In the lab, Fe3Si (D0_3, Fm-3m) shows a saturation moment per atom of 1.27 μB (6.5 K, bulk, prepared at 800 C). We ran DFT (PBEsol) on cubic Fe3Si in Pm-3m, no. 221 and found that its net magnetic moment is 1.51 μB per atom.